First-principles data

Ti-Co-Pd compound Ti₄CoPd₃ (space group P4/mmm, No. 123) / r2SCAN meta-GGA / enthalpy of formation: -0.49 eV per atom
Sc4BBi2 (space group I4/mmm) / r2SCAN meta-GGA / enthalpy of formation: -0.73 eV per atom
Cs5PtBi2 (space group R-3m) / r²SCAN+rVV10 / enthalpy of formation: -0.46 eV per atom
rhodium chromium silicide (Rh₂CrSi) (space group Cmcm, No. 63) / r2SCAN meta-GGA / enthalpy of formation: -0.57 eV per atom
Pt2AgAu (space group P4mm) / r2SCAN meta-GGA / enthalpy of formation: -0.01 eV per atom
RaCm₂F₈ (space group C2/m, No. 12) / r2SCAN meta-GGA / enthalpy of formation: -4.23 eV per atom
sodium vanadium oxide (Na₃V₅O₁₄) (space group P31m, No. 157) / r2SCAN meta-GGA / enthalpy of formation: -2.45 eV per atom
copper(II) orthophosphate (Cu₃(PO₄)₂) (space group R3, No. 146) / r2SCAN meta-GGA / enthalpy of formation: -1.58 eV per atom [measured: Cu3(PO4)2 (P-1): formation enthalpy -2231.4 kJ/mol, or -1.779 eV/atom (298 K)]
Y-Mg compound Y₃Mg₈ (space group R3̄m, No. 166) / r2SCAN meta-GGA / enthalpy of formation: -0.08 eV per atom
C8H7BrO4 (space group P21/c) / r²SCAN+rVV10 / enthalpy of formation: -0.36 eV per atom
europium thulium tantalum oxide (Eu₂TmTaO₆) (space group C2/m, No. 12) / r2SCAN meta-GGA / enthalpy of formation: -3.48 eV per atom
C₁₀H₁₂O₂S₄W (space group P1̄, No. 2) / r²SCAN+rVV10 / enthalpy of formation: -0.21 eV per atom
calcium tin selenide (Ca₃SnSe₄) (space group P4/mmm, No. 123) / r²SCAN+rVV10 / enthalpy of formation: -1.85 eV per atom
K2IrOs3O12 (space group C2) / r2SCAN meta-GGA / enthalpy of formation: -1.25 eV per atom
Ba9Ge4O (space group I4/m) / r2SCAN meta-GGA / enthalpy of formation: -0.92 eV per atom
niobium iron carbide (Nb₄FeC₂) (space group Cmcm, No. 63) / r2SCAN meta-GGA / enthalpy of formation: -0.43 eV per atom